| Compound | Symmetry | Theory | Mean electron mass [electron masses] |
|---|---|---|---|
| K3PrBi2Se6 | C2/m | r2SCAN+rVV10 | 0.62 |
| triclinic C12H8Cl5NO | P-1 | r2SCAN+rVV10 | 8.20 |
| monoclinic Cs5S2F | C2/c | r2SCAN+rVV10 | 0.37 |
| Cs2ZrTe3O12 | R-3m | r²SCAN | 0.50 |
| TlInGeF6 | P3m1 | r²SCAN | 0.56 |
| C6H5FN2O2 | P21/c | r2SCAN+rVV10 | 3.60 |
| Na3Y3PtO8 | R-3m | r²SCAN | 0.91 |
| BiGaO3 | Pnma | r²SCAN | 0.83 |
| triclinic C6H8BaO10S2 | P-1 | r2SCAN+rVV10 | 27.00 |
| C18H12N6O4Zn | C2 | r2SCAN+rVV10 | 8.50 |
| monoclinic GdYO2(OH)2 | Pm | r²SCAN | 0.64 |
| monoclinic Rb3NdBi2Se6 | C2/m | r2SCAN+rVV10 | 0.61 |
| trigonal Tl3SrMn2Cl9 | P-3m1 | r2SCAN+U+rVV10 | 0.55 |
| tetragonal ordered CdSe0.5S0.5 | I-42d | r2SCAN+rVV10 | 0.13 |
| monoclinic Cu2ZrS3 | C2/m | r²SCAN | 0.83 |
| trigonal Y2AlF9 | P-3m1 | r²SCAN | 0.66 |
| double perovskite Ca2FeIrO6 | - | r2SCAN+U | 6.50 |
| tetragonal Rb2PbI2Br2 | I4/mmm | r2SCAN+rVV10 | 0.32 |
| triclinic C4H12O14P2Zn | P-1 | r2SCAN+rVV10 | 3.10 |
| OsO(PO4) | C2/c | r²SCAN | 3.40 |
| rhombohedral Ba2BiAlO6 | R-3m | r²SCAN | 0.35 |
| monoclinic BaCaNiF7 | P21/c | r2SCAN+U | 19.00 |
| tetragonal HfZrON2 | I4mm | r²SCAN | 0.39 |
| orthorhombic CrTh3N6 | Cmc21 | r²SCAN | 4.70 |